First-principles data

## amorphous Al₃O₃N network, reaction Al-O + HCl → Al-Cl + H-O of one molecule with one Al-O bond, one representative bond, length 1.83 Å, reacting Al center with 4 O and 1 N neighbors, departing O with 3 Al at 114° and 129° relative to the bond
PBE0-D3(BJ) on r2SCAN+rVV10 geometries results
remark: a learned potential made the glass
theoretical Eg (Γ point, unreacted cell without the molecule): 5.47 eV

## amorphous SiO_x (x = 1.5) in a supercell of composition Si₄₄O₆₆, reaction Si-O + HCl → Si-Cl + H-O of one molecule with one Si-O bond, for one 1.63 Å Si–O bond selected for low product energy, attacked Si coordinated by 4 O, leaving O by 2 Si, Si–O–Si angle 153°
PBE0-D3(BJ) on r2SCAN+rVV10 geometries results
remark: the glass is a bond-switching model
theoretical Eg (Γ point, unreacted cell without the molecule): 4.65 eV
theoretical cell bandgap at the Γ point with the molecule adjacent, prior to reaction: 4.67 eV
theoretical Eg(Γ) at the transition state: 4.86 eV
theoretical HOMO–LUMO gap of the product cell at Γ: 4.63 eV

## amorphous Hf₂Si₂O₅N₂ network, reaction Hf-N + H2 → Hf-H + H-N of one molecule with one Hf-N bond, one bond picked for low TS energy, r = 2.05 Å, attacked Hf coordination: 4 O + 1 N, leaving N coordination: 1 Si + 2 Hf (99°, 122° to the bond)
PBE0-D3(BJ) on r2SCAN+rVV10 geometries results
remark: a learned potential made the glass; the attacked bond doesn't fully break
theoretical Eg(Γ) at the transition state: 5.25 eV
theoretical HOMO–LUMO gap of the product cell at Γ: 5.28 eV

## non-crystalline SiOCN with 11 atom % H (represented by Si₄₀O₄₀N₁₈C₁₀H₁₄), reaction Si-O + H2S → Si-SH + H-O of one molecule with one Si-O bond, one typical scissile bond of 1.66 Å, first coordination shell of the attacked Si: 2 O, 1 N, 1 C, of the leaving O: 2 Si subtending 120°
PBE0-D3(BJ) on r2SCAN+rVV10 geometries results
remark: the glass is a bond-switching model
theoretical Eg (Γ point, unreacted cell without the molecule): 6.04 eV
theoretical cell bandgap at the Γ point with the molecule adjacent, prior to reaction: 6.08 eV

## amorphous HfAl₂O₅ network, reaction Al-O + H2 → Al-H + H-O of one molecule with one Al-O bond, single representative site, bond length 1.79 Å, nearest neighbors 4 O for the attacked Al and 2 Al and 2 Hf for the leaving O, whose other bonds lie at 107°, 109° and 110° to the breaking bond
PBE0-D3(BJ) on r2SCAN+rVV10 geometries results
remark: a learned potential made the glass; the attacked bond doesn't fully break
theoretical Eg(Γ) at the transition state: 6.15 eV
theoretical HOMO–LUMO gap of the product cell at Γ: 5.92 eV

## amorphous ZnSnO₃ network, reaction Sn-O + H2 → Sn-H + H-O of one molecule with one Sn-O bond, for cleavage of one typical Sn–O bond of length 2 Å, Sn center bound to 5 O, departing O bound to 2 Sn and 1 Zn, angles at O of 126° and 132° to the bond
PBE0-D3(BJ) on r2SCAN+rVV10 geometries results
remark: a learned potential made the glass
theoretical Eg (Γ point, unreacted cell without the molecule): 3.13 eV
theoretical cell bandgap at the Γ point with the molecule adjacent, prior to reaction: 3.22 eV

## amorphous SrTiO3, reaction Ti-O + H2 → Ti-H + H-O of one molecule with one Ti-O bond, at one 1.99 Å bond picked as typical, with the attacked Ti bonded to 5 O, and the leaving O to 2 Ti and 2 Sr at angles of 86°, 97° and 101° to the bond
PBE0-D3(BJ) on r2SCAN+rVV10 geometries results
remark: a learned potential made the glass; reducing the cations instead may be far more favourable
theoretical Eg(Γ) at the transition state: 5.11 eV
theoretical HOMO–LUMO gap of the product cell at Γ: 4.84 eV

## amorphous GeSe₂ network, reaction Se-Se + H2S → Se-SH + H-Se of one molecule with one Se-Se bond, one bond chosen as typical (2.35 Å), attacked Se coordinated by 1 Se and 1 Ge, leaving Se by 1 Se and 1 Ge, angle to the bond 94°
PBE0-D3(BJ) on r2SCAN+rVV10 geometries results
remark: a learned potential made the glass; the highest of 2 saddles; leaves out any barrier to the bond's final parting; a higher saddle may lie on the way
theoretical Eg(Γ) at the transition state: 2.42 eV

## amorphous HfSiO₄ network, reaction Si-O + HBr → Si-Br + H-O of one molecule with one Si-O bond, attack at the Si of one SiO4 unit, 1.6 Å bond taken as typical, leaving O shared by 2 Si with a bridging angle of 131°
PBE0-D3(BJ) on r2SCAN+rVV10 geometries results
remark: a learned potential made the glass; the molecule splits at another bond first; the attacked bond doesn't fully break
theoretical HOMO–LUMO gap of the product cell at Γ: 5.99 eV

## amorphous InGaZnO₄ network, reaction Ga-O + NH3 → Ga-NH2 + H-O of one molecule with one Ga-O bond, for cleavage of one 1.85 Å bond chosen for its low final-state energy, with attack on Ga bound to 5 O and the leaving O bridging 1 Ga and 2 In at 97° and 150° to the cleaved bond
PBE0-D3(BJ) on r2SCAN+rVV10 geometries results
remark: a learned potential made the glass
theoretical Eg (Γ point, unreacted cell without the molecule): 3.34 eV
theoretical cell bandgap at the Γ point with the molecule adjacent, prior to reaction: 3.39 eV

## amorphous La₂Si₂O₇ network, reaction La-O + HCl → La-Cl + H-O of one molecule with one La-O bond, local geometry of one site picked for a low-energy final state: 2.16 Å bond from the attacked La (6 O ligands) to the leaving O (bound to 3 La, angles to the bond 127° and 138°)
PBE0-D3(BJ) on r2SCAN+rVV10 geometries results
remark: a learned potential made the glass
theoretical Eg (Γ point, unreacted cell without the molecule): 6.68 eV

## amorphous La₂O₃ network, reaction La-O + H2O → La-OH + H-O of one molecule with one La-O bond, one typical site: 2.35 Å bond, attacked La with 6 O neighbors, leaving O with 4 La neighbors, angles to the bond 92°, 100° and 159°
PBE0-D3(BJ) on r2SCAN+rVV10 geometries results
remark: a learned potential made the glass
theoretical Eg (Γ point, unreacted cell without the molecule): 5.65 eV

## amorphous MgSiO₃ network, reaction Mg-O + HCl → Mg-Cl + H-O of one molecule with one Mg-O bond, one representative site: d(Mg–O) = 2.1 Å, attacked Mg neighbors 5 O, leaving O neighbors 1 Si + 3 Mg, ∠Mg–O–X = 89°, 94°, 141° from this bond
PBE0-D3(BJ) on r2SCAN+rVV10 geometries results
remark: a learned potential made the glass
theoretical Eg (Γ point, unreacted cell without the molecule): 6.18 eV

## CH₂-bridged OSG (SiCOH) with CH₂ at 25% of the bridging sites (modeled as Si₃₂C₁₆O₄₈H₃₂), reaction Si-O + CH3OH → Si-OCH3 + H-O of one molecule with one Si-O bond, attack at the Si of one SiO4 unit, 1.62 Å bond taken as typical, leaving O shared by 2 Si with a bridging angle of 128°
PBE0-D3(BJ) on r2SCAN+rVV10 geometries results
remark: the glass is a bond-switching model
theoretical Eg (Γ point, unreacted cell without the molecule): 7.13 eV
theoretical cell bandgap at the Γ point with the molecule adjacent, prior to reaction: 6.88 eV
theoretical Eg(Γ) at the transition state: 7.04 eV
theoretical HOMO–LUMO gap of the product cell at Γ: 7.01 eV